Computed values

At the r2SCAN on r2SCAN+rVV10 geometries level, a freestanding Hf0.5Zr0.5O2 membrane with (001) faces and 6 cation layers, derived from the antipolar orthorhombic Pbca polymorph (indexed with a 10.0 × 5.2 × 5.1 Å unit cell, Hf and Zr alternating plane by plane, unpassivated faces, 2 La at Hf sites plus 1 vacant O site per 53 Å² cell, dopants in the next-to-outermost cation layer) (remark: not checked against measurements) shows a solution energy (hexagonal La2O3 consumed, monoclinic HfO2 formed) of -0.292 eV per La and a change in the vacuum level difference across the slab relative to the undoped slab (surface closer to the dopants minus surface farther away) of 1.29 eV.

At the r2SCAN+rVV10 level, a freestanding ZrO2 membrane with (001) faces and 6 cation layers, derived from the monoclinic P21/c polymorph (La,F co-doped 2×1 cell, 1 La on Zr and 1 F on O per 54 Å² cell, bare, dopants in the middle layers) (remark: not checked against measurements) shows a lanthanum dissolution energy (hexagonal La2O3 + HF in, monoclinic ZrO2 + H2O out) of -0.786 eV per La and an absolute difference in vacuum-level step between the doped and undoped films of 0.00 eV.